Simulation summary

Compound & Space group & Functional & Compression modulus [GPa] \\
\hline
tetragonal Fr$_{2}$AsOF$_{5}$ & I4mm, tetragonal & r2SCAN & 18 \\
hexagonal SrCu$_{2}$Al & P6$_{3}$/mmc, hexagonal & r2SCAN & 59 \\
orthorhombic ZnIn$_{8}$Bi$_{2}$ & Immm, orthorhombic & r2SCAN & 39 \\
tetragonal La$_{2}$YAg$_{2}$ & P4/mbm, tetragonal & r2SCAN & 51 \\
tetragonal Rh$_{4}$Zn$_{3}$Al & P4/mmm, tetragonal & r2SCAN & 202 \\
monoclinic Y$_{6}$Pt$_{2}$Se$_{3}$S & C2/m, monoclinic & r2SCAN & 75 \\
tetragonal MgPd$_{14}$Bi & P4/mmm, tetragonal & r2SCAN & 164 \\
hexagonal Sr$_{2}$Cu$_{3}$Al$_{6}$ & P-62m, hexagonal & r2SCAN & 66 \\